First-principles data

We ran LAK on r2SCAN geometries on an O atom (bonded to 1 In and 2 Ga; to 1 In, 2 Ga and 1 Zn without the defect; 2.70 Å from the defect) at interstitial H (charge +1; as a hydroxyl; nearest metals Ga at 2.3 Å, Ga at 2.6 Å, In at 2.7 Å, Ga at 2.9 Å and Ga at 3.1 Å) in InGaZnO4 (amorphous, low density, 4.75 g/cm³) (remark: such values missed their lab check; a learned potential made the glass; includes a lasting rearrangement of the glass) and found that its C_Q (e²qQ/h) of ¹⁷O is 4.33 MHz.